Computed values

With hybrid DFT (HSE06), we obtain for Cd on Ga's site next to Fe on Ga's site in wurtzite GaN (P63mc) (charge 0, spin 2, about C1 symmetry, nucleus: N with 3 Ga at 1.95 to 1.97 Å and 1 Fe at 1.96 Å, 1.96 Å from the atom with the most spin) a nitrogen-14 hyperfine interaction tensor eigenvalue closest to zero of 5.21 MHz, an intermediate-magnitude principal value of the ¹⁴N hyperfine tensor of 6.07 MHz, a ¹⁴N HFC tensor principal value of greatest magnitude of 9.85 MHz and a core-polarization contribution to the ¹⁴N isotropic hyperfine coupling constant of -1.87 MHz.

Calculations on B on Si's site next to Hf on Si's site in beta-Si3N4 (P63/m) (charge 0, spin 1/2, about Cs symmetry, nucleus: N with 1 B at 1.56 Å and 2 Si at 1.73 to 1.74 Å, 2.5 Å from the atom with the most spin, mean of 2 alike) with hybrid DFT (HSE06) yield a nitrogen-14 hyperfine interaction tensor eigenvalue closest to zero of 2.12 MHz, an intermediate-magnitude principal value of the ¹⁴N hyperfine tensor of 2.19 MHz, a ¹⁴N HFC tensor principal value of greatest magnitude of 10.2 MHz and a core-polarization contribution to the ¹⁴N isotropic hyperfine coupling constant of -2.47 MHz.